DFT results

Formula, Space group, Case, Functional, Remark, Result
Ge5Si9C2, Pmm2, "Ga-on-Ge substitution (next to 1 C), 1/20 substitution", r²SCAN, -, substitution energy 0.21 eV
AlGaSi2O6, P31m, -, HSE06, -, density 3.642 g/cm3; nearest-neighbor distance averaged over all atoms 1.790 Å; lattice parameter along the a axis 4.628 Å; lattice constant c 6.117 Å; mean Ga–neighbor distance (3 nearest neighbors) 1.949 Å; mean Al–neighbor distance (3 nearest neighbors) 1.806 Å
(11-20)-oriented In5N2PAs2 surface, R3m, 3.9 Å thin film, PBEsol, -, ionisation energy 5.28 eV
TaVO5, Pnma, "H-on-O substitution (site 1 of 4), 1/20 substitution", HSE06, -, theoretical largest gap near EF 3.268 eV; theoretical HOMO-LUMO energy gap ΔEHL 0.000 eV
Y6MoO12, R-3, "La-on-Y substitution, 16.7% La doping", vdW-DF-cx, -, theoretical largest gap near EF 2.459 eV; theoretical HOMO-LUMO energy gap ΔEHL 2.459 eV
MgYNiCu, F-43m, -, SevenNet-l3i5 (machine-learned potential), -, shear modulus (VRH average) 22.98 GPa; Hill-averaged Young's modulus 62.70 GPa; c11 107.9 GPa; c12 61.68 GPa; c44 22.89 GPa; isotropic Poisson ratio (VRH) 0.364
(100)-oriented TaNi5 surface, C2/m, 7.6 Å thin film, optB88-vdW, doubtful: it includes the strain energy of another functional's geometry, surface energy 2.77 J/m^2
HfTiSi2, C2, -, PBEsol, -, average DOS within approximately ±0.4 eV of the Fermi level 0.385 states/eV per atom; shear modulus (VRH average) 97.17 GPa; Hill-averaged Young's modulus 241.6 GPa; excess enthalpy over a mechanical mixture of Cmcm TiSi and Cmcm HfSi 25.75 meV/atom; isotropic Poisson ratio (VRH) 0.243; longitudinal acoustic velocity (polycrystalline average) 6.181 km s⁻¹
La2CoNiO6, R-3, -, HSE12s, -, theoretical energy gap 1.14 eV
BaInBi, P3m1, -, r²SCAN, doubtful, average electron effective mass 0.18 m_0
RbSr2BiO5, Immm, "(100) surface, 4.2 Å film", HISS+SOC, -, theoretical energy gap 3.73 eV
(110)-oriented NaAlSe2 surface, I-42d, 4.7 Å thin film, HSE06, -, surface energy 0.21 J/m^2